We ran r2SCAN on HSE06 geometries on a complex of C on the O site and Sn on the Ga site in β-gallium oxide [C2/m] (charge 0, spin 1/2, on the Ga site with 6 O at a mean 2.00 Å and the O site with 3 Ga at a mean 1.87 Å, about Cs symmetry, nucleus: C with 2 Ga at 1.87 Å and 1 Sn at 2.01 Å, part of the defect and with the most spin) (remark: this charge is never the stable one; in a test radical the isotropic part was over 25% off the all-electron value) and found that its ¹³C Fermi contact term a is 156 MHz and its dipolar ¹³C hyperfine coupling constant T (A∥ = a$_{iso}$ + 2T) is 72.2 MHz.
We ran LAK on r2SCAN geometries on an O atom (bonded to 1 In and 2 Zn; 2.65 Å from the defect) at an O vacancy holding one H (charge -1; as H on metal; the missing O was bonded to 2 In and 1 Ga; nearest metals Ga at 1.6 Å, In at 1.7 Å, In at 2.4 Å, Zn at 3.3 Å and Zn at 3.7 Å) in amorphous mixed oxide of indium, gallium and zinc in the atomic proportions 5:1:6 (remark: such values missed their lab check; a learned potential made the glass; it may ionize in a larger cell; metals trap two of the electrons, and in HSE06 such forms are almost never as stable as charge +1) and found that its ¹⁷O C_Q is 3.71 MHz.
We ran r2SCAN ΔSCF on HSE06 geometries on a Si atom (bonded to 3 O at 1.65 to 1.66 Å and 1 Si at 2.58 Å; 1.6 Å from the defect's centre; 5.2 Å into the amorphous SiO2 from the interface at the Si face (0001) of 4H-SiC) at an O vacancy (charge 0; 3.9 Å into the amorphous SiO2 from the interface at the Si face (0001) of 4H-SiC) in a stack of nitrided SiO$_{2}$ on the (0001) and (000-1) faces of 4H-SiC (remark: atoms' shifts narrowly missed their lab check; one small model of the interface; the frozen core made Si's shifts 12% too large in test molecules; includes this model's interface dipole) and found that its ΔE$_{B}$(Si 2p) relative to the mean E$_{B}$ inside the 4H-SiC without the defect is 2.15 eV.
When a complex of C on the Al site and La on the Al site in α-alumina [R-3c] (charge +2, spin 1/2, about C1 symmetry, nucleus: Al with 6 O at 1.84 to 1.97 Å, 3.75 Å from the atom with the most spin) is calculated with DD-PBE0 on HSE06 geometries, the N↑ − N↓ in the atom's Voronoi cell is 0.014 electrons.
When the recoil ejection of F from the surface of AlN(0001) at an F coverage of 3/4 relative to the outermost Al atoms (fluorine at a depth of 0.49 Å from the slab's highest atom, attached through 2 F–Al bonds, recoiling perpendicularly outward, 0 K, 1.00 nm² cell) is calculated with r2SCAN (remark: not checked against measurements), the frozen-geometry removal energy E$_{rem}$ of neutral F is 7.14 eV.
We ran harmonic transition-state theory on RPBE//rev-vdW-DF2 on the elementary step AlH(CH$_{3}$)$_{2}$* → Al(CH$_{3}$)$_{2}$* + H* on Al$_{3}$Sc(111) (Al/Sc termination, Sc precoverage 10.3 nm⁻²) (periodic surface cell of 1.16 square nanometres) and found that its common logarithm of the reaction probability per molecule striking the surface from the gas at 300 °C is 0.0.
When Si(OEt)4 adsorbed on hydroxylated bixbyite In2O3(111), with 3.4 bridging OH per nm² (intact molecule, surface coverage 0.56 nm^-2) is calculated with r2SCAN+rVV10, the adsorbate net charge from Bader analysis is 0.06 e and the ΔE$_{vac}$ on adsorption is -0.23 eV.
We ran rev-vdW-DF2 on cyclo[CH2CH2CH2CH2CH] adsorbed on Al-terminated D023-ZrAl3(110) and found that its q$_{ads}$ (Bader) is -0.75 e, its ΔΦ upon adsorption (1 adsorbate per 1.47 nm²) is -0.05 eV and its ω$_{max}$ of the adsorbate (harmonic) is 2994 cm^-1.